1. MgScZr2 intermetallic [P4mm, no. 99]: r2SCAN meta-GGA mean atomic volume 23.3 Å³ per atom
2. Ga4InPSb4 [R3m, no. 160]: r2SCAN meta-GGA cell parameter a 4.306 Å, lattice constant c 52.94 Å
3. Al4GaPSb4 [Cm, no. 8]: DFT (PBEsol) theoretical widest band gap in the vicinity of the Fermi level 0.405 eV, theoretical energy separation between the highest filled and lowest empty states 0.405 eV
4. BaMn3As3 [P63/m], (0001) surface, 10.2 Å film: PBEsol+DMFT maximum long-time d-shell magnetic moment in the paramagnetic phase 1.151 μ_B, largest instantaneous d-electron local moment 2.276 μ_B, mass enhancement m*/m 2.246
5. Ta5VCo10 intermetallic [Immm, no. 71]: DFT (PBEsol) formation energy -0.20 eV per atom
6. chromium titanium germanide (CrTi2Ge2) [P4/mbm, no. 127], Ti-site Zr, 1 out of 12: HSE06 hybrid DFT D(E) averaged from about 0.4 eV below to about 0.4 eV above E_F 0.320 states/eV per atom
7. La2AgAl7 intermetallic [P-4m2, no. 115], Al-site Ge (site 2 of 5), 1 out of 28: r2SCAN meta-GGA cell parameter a 4.387 Å, lattice constant c 11.00 Å, mean dopant-site bond length (CN = 4) 2.633 Å, change in cell volume per atom 0.159 %
8. HfTiVSe6 [Cm], sheet, 1 layer: HISS (remark: doubtful: this k-mesh is coarse for a metal) workfunction 6.49 eV
9. tungsten monoboride [C2/c, no. 15], B-site S, 1 out of 14: DFT (PBEsol) D(E) averaged from about 0.4 eV below to about 0.4 eV above E_F 0.379 states/eV per atom
10. nickel nitride (Ni8N) [Fm-3m, no. 225]: DFT (PBEsol) bulk modulus B_0 231 GPa
11. platinum boride (Pt2B) [P6_3/mmc, no. 194], Pt-site Mg, 1 out of 16: MS0 D(E) averaged from about 0.4 eV below to about 0.4 eV above E_F 0.416 states/eV per atom
12. CrNi2 intermetallic [I4/mmm, no. 139]: DFT (PBEsol) formation energy -0.02 eV per atom
13. hafnium titanium nickel silicide (HfTiNi2Si2) [Pmn2_1, no. 31], (100) face, 3.7 Å thick film: DFT (PBEsol) surface energy γ 2.49 J m⁻²
14. iron niobium oxide (Fe2Nb2O7) [C2/m, no. 12], (010) face, 8.1 Å thick film: r2SCAN meta-GGA mean distance to the closest neighbouring atom 1.885 Å, z_max − z_min of the slab's atomic positions 7.045 Å, shortest interatomic contact 1.815 Å
15. Ti5WRu4 intermetallic [P4/mmm, no. 123], (101) face, 9.0 Å thick film: HSE06 hybrid DFT workfunction 3.54 eV
16. AuAgSrSiTe3Se [P1, no. 1]: HSE06 hybrid DFT (remark: doubtful: the cell and its end members may not have kept one structure) formation energy referenced to the P1 phases of SrAg2SiTe3Se and SrAu2SiTe3Se -1.276 meV atom⁻¹
17. Nb3Ti3GeSi2 [P-62m, no. 189]: DFT (PBEsol) mean atomic volume 15.7 Å³ per atom
18. La4Sn3 intermetallic [I-43d, no. 220], Sn-site Al, 1 out of 12: HSE06 hybrid DFT substitution energy 1.77 eV
19. NbNi8 intermetallic, thin film exposing the (100) face, slab thickness ca. 11 Å, Miller indices {110} in the underlying cubic lattice, Pd substitution at the outermost Ni positions: DFT (PBEsol) magnetic moment per atom 0.16 μB per atom
20. chalcopyrite silver indium telluride: r2SCAN meta-GGA cell parameter a 6.515 Å, lattice constant c 12.84 Å, volumetric mass density 5.826 g/cm³, mean distance to the closest neighbouring atom 2.800 Å, mean bond length at the Te site for 4-fold coordination 2.807 Å; vs measured: a = 6.42, c = 12.59 Å (chalcopyrite, 298 K), density 6.12 g/cm³ (chalcopyrite, X-ray)
21. Ga3AlIn2As4Sb2 [P1, no. 1]: PET-OMAD-S (machine-learned potential) aggregate compressional wave velocity V_P 4.185 km s⁻¹, transverse acoustic velocity v_T in polycrystalline form 2.319 km s⁻¹, θ_D^el 258.5 K
22. Ti3MoCu2 intermetallic [P4/mmm, no. 123], (110) face, 8.9 Å thick film: vdW-DF3-opt1 theoretical E_gap 0.00 eV
23. titanium vanadium silicide (Ti2V3Si4) [P2_1/c, no. 14]: PBEsol+DMFT theoretical E_gap 0.00 eV
24. BaAgZn2 [R3m], (11-20) surface, 11.2 Å film: DFT-LDA theoretical E_gap 0.00 eV